carbon-doped oxide (SiCOH) with one CH3 for every three Si (amorphous Si<sub>30</sub>C<sub>10</sub>O<sub>55</sub>H<sub>30</sub> model), reaction Si-O + CH3OH → Si-OCH3 + H-O of one molecule with one Si-O bond, representative scissile bond of 1.62 Å, attacked Si center 4-fold coordinated by O, departing O 2-fold by Si with a bond angle of 136° / transition-state theory on r2SCAN+rVV10 (remark: not checked against measurements; the glass is a bond-switching model; the highest of 2 saddles; no tunnelling or back reaction) / log₁₀ A (pre-exponential factor A in s⁻¹, with zero-point correction, 900 °C): 12.4
borophosphosilicate glass with three B and two P to 14 Si (modelled as Si28B6P4O75), reaction Si-O + HBr → Si-Br + H-O of one molecule with one Si-O bond, at one 1.62 Å bond picked for a low transition state, with the attacked Si bonded to 4 O, and the leaving O to 2 Si at an angle of 137° to the bond / transition-state theory on r2SCAN+rVV10 (remark: not checked against measurements; the glass is a bond-switching model; rough, as the saddle's unstable mode wasn't resolved; no tunnelling or back reaction) / log₁₀ A (pre-exponential factor A in s⁻¹, with zero-point correction, 900 °C): 10.4
vitreous GeO<sub>2</sub>, reaction Ge-O + NH3 → Ge-NH2 + H-O of one molecule with one Ge-O bond, at one typical 1.76 Å bond, attacked Ge bonded to O at 1.76, 1.76, 1.76 and 1.77 Å, leaving O bonded to 2 Ge at 126° to the bond / transition-state theory on r2SCAN+rVV10 (remark: not checked against measurements; a learned potential made the glass; other bonds change too; the highest of 2 saddles; includes the molecule's move from another atom, where it may react more easily; a higher saddle may lie on the way; no tunnelling or back reaction) / log₁₀ A (pre-exponential factor A in s⁻¹, with zero-point correction, 25 °C): 14.7 / log10 of the reaction rate constant k in s⁻¹ at 400 °C, starting from the molecular precursor state beside the bond: -0.9 / log₁₀ A (pre-exponential factor A in s⁻¹, with zero-point correction, 400 °C): 13.5 / log10 of the reaction rate constant k in s⁻¹ at 900 °C, starting from the molecular precursor state beside the bond: 4.9 / log₁₀ A (pre-exponential factor A in s⁻¹, with zero-point correction, 900 °C): 13.2
a-SiOCN (11 at.% H, Si<sub>40</sub>O<sub>40</sub>N<sub>18</sub>C<sub>10</sub>H<sub>14</sub> supercell), reaction Si-O + HBr → Si-Br + H-O of one molecule with one Si-O bond, single site chosen for low product energy, bond length: 1.67 Å, attacked Si coordination: 3 O + 1 C, leaving O coordination: 2 Si, bond angle at that O: 153° / transition-state theory on r2SCAN+rVV10 (remark: not checked against measurements; the glass is a bond-switching model; rough, as the saddle's unstable mode wasn't resolved; no tunnelling or back reaction) / log₁₀ A (pre-exponential factor A in s⁻¹, with zero-point correction, 900 °C): 11.7
hydrogenated amorphous silicon carbide (SiC:H) with 42% H (modelled as Si40C44H60), reaction Si-Si + H2S → Si-SH + H-Si of one molecule with one Si-Si bond, at one 2.21 Å bond picked for a low transition state, with the attacked Si bonded to 1 H, 2 C and 1 Si, and the leaving Si to 3 C and 1 Si at angles of 88°, 100° and 115° to the bond / transition-state theory on r2SCAN+rVV10 (remark: not checked against measurements; the glass is a bond-switching model; other bonds change too; the attacked bond doesn't fully break; no tunnelling or back reaction) / log₁₀ A (pre-exponential factor A in s⁻¹, with zero-point correction, 25 °C): 14.4 / log10 of the reaction rate constant k in s⁻¹ at 400 °C, starting from the molecular precursor state beside the bond: 5.6 / log₁₀ k<sub>eff</sub> (effective rate per bond in s⁻¹, equilibrium with 1 bar gas, 400 °C): -3.1 / log₁₀ A (pre-exponential factor A in s⁻¹, with zero-point correction, 400 °C): 13.7 / log10 of the reaction rate constant k in s⁻¹ at 900 °C, starting from the molecular precursor state beside the bond: 8.8 / log₁₀ k<sub>eff</sub> (effective rate per bond in s⁻¹, equilibrium with 1 bar gas, 900 °C): 0.8
amorphous La2Si2O7, reaction La-O + H2 → La-H + H-O of one molecule with one La-O bond, at one 2.36 Å bond picked for a low transition state and for a low product, with the attacked La bonded to 7 O, and the leaving O to 3 La at angles of 109° and 110° to the bond / transition-state theory on r2SCAN+rVV10 (remark: not checked against measurements; a learned potential made the glass; includes the molecule's move from another atom, where it may react more easily; the attacked bond doesn't fully break; no tunnelling or back reaction) / log₁₀ A (pre-exponential factor A in s⁻¹, with zero-point correction, 25 °C): 14.1 / log₁₀ A (pre-exponential factor A in s⁻¹, with zero-point correction, 400 °C): 13.4 / log₁₀ A (pre-exponential factor A in s⁻¹, with zero-point correction, 900 °C): 13.1
vitreous HfSiO<sub>4</sub>, reaction Hf-O + H2S → Hf-SH + H-O of one molecule with one Hf-O bond, scission of a representative 2.02 Å bond, with 6 O around the attacked hafnium and 3 Hf around the leaving oxygen, whose other bonds lie 113° and 147° from it / transition-state theory on r2SCAN+rVV10 (remark: not checked against measurements; a learned potential made the glass; other bonds change too; includes the molecule's move from another atom, where it may react more easily; the attacked bond doesn't fully break; no tunnelling or back reaction) / log₁₀ A (pre-exponential factor A in s⁻¹, with zero-point correction, 25 °C): 13.9 / log₁₀ A (pre-exponential factor A in s⁻¹, with zero-point correction, 400 °C): 13.4 / log₁₀ A (pre-exponential factor A in s⁻¹, with zero-point correction, 900 °C): 13.2
vitreous ZnSnO<sub>3</sub>, reaction Sn-O + H2O → Sn-OH + H-O of one molecule with one Sn-O bond, bond length 2.29 Å, site chosen for a low product, attacked atom Sn (6 O), leaving atom O (2 Zn, 2 Sn, at 97°, 102° and 133° to the bond) / transition-state theory on r2SCAN+rVV10 (remark: not checked against measurements; a learned potential made the glass; other bonds change too; the attacked bond doesn't fully break; no tunnelling or back reaction) / log₁₀ A (pre-exponential factor A in s⁻¹, with zero-point correction, 25 °C): 15.1 / log₁₀ A (pre-exponential factor A in s⁻¹, with zero-point correction, 400 °C): 14.1 / log₁₀ A (pre-exponential factor A in s⁻¹, with zero-point correction, 900 °C): 13.8